DFT results

r2SCAN predicts that CdMgO4Zn2 (space group #121) has a distance to the next valence band of 0.04 eV. r2SCAN+rVV10 gives C10H16O5 (space group P1) a distance to the next valence band of 0.12 eV. r2SCAN+rVV10 predicts that HgI4Li2 (space group #121) has a distance to the next valence band of 0.00 eV. r2SCAN predicts that Ba2FO3Y (space group #129) has a distance to the next valence band of 0.00 eV. r2SCAN gives Bi3O12Ti3Y (space group #7) a distance to the next valence band of 0.00 eV. r2SCAN predicts that NNa2O2P (space group #36) has a distance to the next valence band of 0.39 eV. r2SCAN gives AcAlMoO6 (space group #149) a distance to the next valence band of 0.35 eV. r2SCAN+rVV10 gives As2TeSe2 (space group R3m) a distance to the next valence band of 0.26 eV. r2SCAN gives MgO13Te6 (space group #148) a distance to the next valence band of 0.00 eV. r2SCAN+rVV10 predicts that AgBr4NaPb (space group #74) has a distance to the next valence band of 0.11 eV. r2SCAN predicts that BiCu2LaO2Te2 (space group #99) has a distance to the next valence band of 0.00 eV. r2SCAN+rVV10 predicts that C14H6Ag2N2O10U (space group P-1) has a distance to the next valence band of 0.00 eV. r2SCAN predicts that ClF6Na (space group #12) has a distance to the next valence band of 1.38 eV. r2SCAN+rVV10 gives Br2CeCl4Rb2 (space group #139) a distance to the next valence band of 0.00 eV. r2SCAN+rVV10 gives I4InK2Tl (space group #10) a distance to the next valence band of 0.56 eV. r2SCAN+rVV10 predicts that BrCaCl2Na (space group #11) has a distance to the next valence band of 0.00 eV.